DFT results

Crystal, System, Method, Remark, Energy to remove one atom from the cluster as an isolated adatom [eV]
a 4-atom Mg cluster on Ru(0001), "lowest form found, unreacted with the surface", GGA-PBEsol, the same calculation in r2SCAN+rVV10 missed its lab check; the program warned about an electronic state, -0.19
Cu(100)-supported Mg4 cluster, "most stable cluster geometry obtained, surface reaction not included", r2SCAN+rVV10, this method missed its lab check; the program warned about an electronic state, 0.14